First-principles data

Within r²SCAN, thallium iridate pyrochlore is found to have a heat of formation of -0.93 eV per atom.
tetragonal Ta₅W₂ (I4/mmm, #139) was studied in r²SCAN, where its heat of formation equals -0.06 eV per atom.